First-principles data

8H-SiC [P63mc], -0.5% biaxial strain in the (0001) plane by PET-OMat-S (machine-learned potential) → mean lattice thermal conductivity at 300 K 330.9 W/(m K), lattice thermal conductivity across the c axis at 300 K 372.9 W/(m K), lattice thermal conductivity along the c axis at 300 K 246.7 W/(m K), mean lattice thermal conductivity at 300 K with a single isotope of each element 373.3 W/(m K) [lab value: unstrained SiC (4H, P63mc): thermal conductivity = 345 W/(m K) (single crystal, along c, 300 K, semi-insulating); unstrained SiC (6H, P63mc): thermal conductivity = 4.9 W/(cm K) (in the basal plane, 298 K); unstrained SiC (phase not stated): thermal conductivity = 490 W/(m K) (substrate)]
ordered Mg0.75Zn0.25O [R-3m, #166], uniaxial strain ε = -1.6% along [1-100] by PET-MAD-S 1.6+D3(BJ) (machine-learned potential) → mean lattice thermal conductivity at 300 K 14.52 W/(m K), lattice thermal conductivity across the c axis at 300 K 18.08 W/(m K), lattice thermal conductivity along the c axis at 300 K 7.418 W/(m K), mean lattice thermal conductivity at 300 K with a single isotope of each element 15.32 W/(m K)